Compound, Space group, Case, Method, Energy relative to the unstrained cell [meV/atom], "Mean in-plane stress, positive in tension [GPa]"
titanium arsenide TiAs, P63/mmc, under biaxial strain of -2% in the (0001) plane, PET-OMat-S (machine-learned potential), 7.124, -3.258